Formula, Method, Remark, Minimum adatom–Co distance in the ground-state adsorption geometry [angstrom], Height above the topmost atom of the clean surface at the most stable adsorption site [angstrom], Bader charge at the most stable site [e], Magnitude of the adatom's Hirshfeld magnetic moment (spin only) at the lowest-energy site [μB]
a single Cu adatom on Co(0001) with Pd in a quarter of its top layer, RPBE, the added element's arrangement is assumed, 2.44, 1.62, 0.02, 0.06